First-principles data

According to r²SCAN+rVV10, La5AuS4 (C2/m) has a C46 of -11.3 GPa.

At the r²SCAN shifted to the HSE06 gap level, Ag3Br2F (Cmc21) shows a static refractive index n(0) of 2.13, an ion-clamped dielectric constant of 4.53, an index of refraction at 589 nm of 2.25, an optical anisotropy Δn in the long-wavelength limit of 0.021, a birefringence (λ = 589 nm) of 0.040 and an energy at which direct absorption first reaches 1 per micrometre of 2.50 eV.

At the r2SCAN level, Sc4PdCu3 (P4/mmm) shows an ε2^inter(0.5 eV) of 45, an ε2^inter(0.75 eV) of 32, an ε2^inter(1 eV) of 16, an ε2^inter(1.25 eV) of 8.1, an ε2^inter(1.5 eV) of 5.9 and an ε2^inter(2 eV) of 6.3.

At the r2SCAN level, elpasolite Cs2KEuF6 shows a saturation magnetisation μ_0M_s of 0.32 T.

According to r2SCAN, CaYMgZn (F-43m) has an average volume of calcium atoms by Bader partitioning of 15.5 Å³, an average volume of yttrium atoms by Bader partitioning of 22.8 Å³, an average volume of magnesium atoms by Bader partitioning of 28.6 Å³ and an average volume of zinc atoms by Bader partitioning of 36.8 Å³.

At the r2SCAN level, SnSi2As4 (P-42m) shows an E_hull of 69 meV/atom, an E_coh of 3.48 eV/atom, a crystal density of 4.72 g/cm3 and a formation energy per atom including spin-orbit coupling of -0.036 eV/atom.

According to r2SCAN, Mg3GaSn4 (Pmmm) has a shear modulus of elasticity of 8.7 GPa, an E of 24.7 GPa, a Poisson's ratio σ of 0.42, a crystal density of 5.50 g/cm3, a bulk modulus (K) of 51.1 GPa and a universal elastic anisotropy index of 1.2.

According to r2SCAN, CoNiGe2 (Pmc21) has a shear modulus of elasticity of 82.1 GPa, an E of 208 GPa, a Poisson's ratio σ of 0.27, a crystal density of 8.33 g/cm3, a bulk modulus (K) of 148 GPa and a universal elastic anisotropy index of 1.1.

At the r2SCAN level, CaSb3F15 (P212121) shows a formation energy from the elements of -2.8 eV/atom.

According to r2SCAN, Hf3NbMn4 (Pmmm) has a density of states at the Fermi energy of 0.83 per eV per atom.

According to r2SCAN, ZnBeO2 (I-42d) has a bulk-to-shear modulus ratio of 2.07, a longitudinal wave velocity of 7.81 km/s, a speed of sound (transverse waves) of 4.24 km/s, a mean acoustic wave velocity of 4.73 km/s, a θD of 678 K and a κph,min of 2.1 W/(m K).

According to GW (G0W0 from r²SCAN), Al(OH)2Cl·2H2O (C2/c) has a calculated min. direct gap of 9.11 eV, a quasiparticle weight at the valence band maximum of 0.82 and a Z_CBM of 0.88.